- V2Mo5 (C2/m), (001) surface, 20.4 Å film: DFT-r2SCAN γ_surf 3.45 J/m2
- Ca2Rh(111) slab (Fm-3m, #225), 15.7 Å film: DFT-r2SCAN γ_surf 0.58 J/m2
- Sr3YRhO6 (R-3c), Ca substituting for Y, 1 in 4: DFT-r2SCAN net spin magnetic moment per cell 1 μ_B, largest on-site spin moment 0.218 μ_B
- AlAs(110) slab, 6.0 Å film: SCAN (remark: doubtful: it includes the strain energy of another functional's geometry) γ_surf 0.93 J/m2
- RhSiTi, (100) surface slab, about 12 Å thick, with Nb for the outermost Ti: DFT-HSE06 density of states N(E) averaged over approximately EF ± 0.2 eV 0.338 states/eV per atom, spin polarization near the Fermi level 9.63 %, largest on-site spin moment 0.522 μ_B
- GaIn4Se2Te3 (R-3m, #166): DFT-r2SCAN cell length a 4.246 Å, cell parameter along the c axis 52.31 Å, density ρ 6.524 g cm⁻³, average nearest-neighbor distance ⟨dNN⟩ 2.983 Å, smallest interatomic separation 2.957 Å
- Ba3La6CoCu2 (P-31m): HISS (remark: doubtful: the cell and its end members may not have kept one structure) formation energy referenced to the P-3m1 phases of BaLa2Co and BaLa2Cu -25.15 meV atom⁻¹
- FeAs4 (C2/m), (010) surface, 11.2 Å film: DFT-HSE06 largest on-site spin moment 3.066 μ_B
- Ti4Fe2As3 (Amm2): PET-OMat-S (machine-learned potential) volume 14.6 Å³/atom
- CuNiRu2(110) slab (P4/mmm, #123), 5.4 Å film: DFT-HSE06 calculated band-gap energy 0.00 eV
- HfNb2Se6, Sb substituting for Nb in a sheet, 1 in 6: optB88-vdW work function Φ 5.40 eV
- CdHg4SSe4(100) slab (I-4m2, #119), 6.4 Å film: DFT-r2SCAN ionisation energy 5.57 eV
- InSe3Sn (P-1, #2), neutral native tin interstitial, 30-atom cell: DFT-r2SCAN displacement d_max of the most displaced host atom 0.217 Å
- Au2SrZn2 (Cmme, #67), zinc-site gallium (4-fold site), 1 in 12: SG4 substitution energy E_sub -0.34 eV
- Al3GaN2Sb2 (Cmm2, #35), antimony-site sulfur, 1 in 8: DFT-HSE06 density of states N(E) averaged over approximately EF ± 0.4 eV 0.154 states/eV per atom
- S2Sr(010) slab (C2/c, #15), 9.0 Å film: r2SCAN+rVV10 electron affinity 2.88 eV
- Al3MnRh2 (P4/mmm, #123): DFT-PBEsol volume 12.9 Å³/atom
- FeBiO4 (I41md): DFT-PBEsol compression modulus 111 GPa
- CaOSZn(11-20) slab (P6_3mc, #186), 7.5 Å film: HSEsol calculated min. direct gap 3.972 eV; vs experiment: bulk CaOSZn (hexagonal, P63mc): band gap 3.7 eV
- Au2Mg4Ni (R-3m, #166), neutral gold-on-magnesium antisite (7-fold site), 28-atom cell, from the pure elements: DFT-r2SCAN defect formation enthalpy ΔHf 0.61 eV
- Cu2Ni5Ti(100) slab (I4/mmm, #139), 5.4 Å film: DFT (LDA) work function Φ 4.66 eV
- BiIn2NiPd(11-20) slab (P3m1, #156), 8.9 Å film: r2SCAN+rVV10 density of states N(E) averaged over approximately EF ± 0.2 eV 0.454 states/eV per atom
- Al3In3N4P2 (P1, #1), neutral aluminum monovacancy (site 2 of 3), 24-atom cell, from the pure elements: DFT-HSE06 (remark: doubtful: it includes the strain energy of another functional's geometry) defect formation enthalpy ΔHf 3.47 eV
- KHgSe (C2/m), (001) surface, 7.2 Å film: DFT-PBEsol calculated min. direct gap 1.129 eV